crystal & symmetry & case & theory & μ_p at 600 K from AMSET [cm²/(V s)] & AMSET-calculated p-type mobility at 600 K along the axis with the second-highest mobility [cm²/(V s)] & ratio of POP to total scattering rate for holes in the pristine crystal at T = 600 K [%] & hole POP scattering rate at 600 K (undoped crystal) [per ps] & μ_h (p = 10¹⁹ cm⁻³, 600 K, AMSET) [cm²/(V s)] & σ (p = 10¹⁹ cm⁻³, 600 K, AMSET) [S/cm] \\
\hline
In₄Ru₂SnZn & P4₂/m, No. 84 & temperature: 600, bands: hse06, carriers: holes, doping: 19 & AMSET without the carriers' screening of phonons (r2SCAN's bands fitted to HSE06's, with spin-orbit coupling) & 73 & 66 & 97 & 49.5 & 64 & 104 \\
BiScTe₃ & Pnma, No. 62 & temperature: 600, bands: hse06, carriers: holes, doping: 19 & AMSET without the carriers' screening of phonons (r2SCAN's bands fitted to HSE06's, with spin-orbit coupling) & 9 & 5 & 97 & 219.4 & 9 & 14 \\
Cu₂TaTe₄Tl & C2, No. 5 & temperature: 600, bands: hse06, carriers: holes, doping: 19 & AMSET (r2SCAN's bands fitted to HSE06's, with spin-orbit coupling) & 6 & 7 & 98 & 284.5 & 14 & 22 \\
CuOTl & I4̄m2, No. 119 & temperature: 600, bands: hse06, carriers: holes, doping: 19 & AMSET without the carriers' screening of phonons (r2SCAN's bands fitted to HSE06's, with spin-orbit coupling) & 3 & 4 & 98 & 312.5 & 3 & 5 \\